Calculated properties

Formula; System; Theory; Remark; Result
TS geometry for migration of atomic hydrogen into the TiSi(210) surface terminated by both Si and Ti; axes b < c < a, 1.0 H atoms/nm², between its most stable site up to 2.15 Å deep and that 2.15 to 4.3 Å deep; rev-vdW-DF2; -; "largest displacement of a host atom 0.10 Å; strain energy of the host lattice 0.12 eV"
transition state for diffusion of N into the Si-terminated C49-TiSi2(021) surface; axes a < c < b, 1.2 N atoms/nm², between its most stable site up to 2.37 Å deep and that 2.37 to 4.73 Å deep; rev-vdW-DF2; the real surface would probably be partly covered by its own adatoms; "largest displacement of a host atom 0.36 Å; strain energy of the host lattice 1.02 eV"
adatom of fluorine on the CoSi(100) surface terminated by a mixed cobalt–silicon layer; least strongly bound atom of the F adlayer (5.1 nm⁻², 4 per cell), lowest-energy site, other adatoms remaining on the surface; rev-vdW-DF2; -; "largest displacement of a host atom (in the cell, from all its F atoms together) 0.16 Å; strain energy of the host lattice (in the cell, from all its F atoms together) 0.49 eV"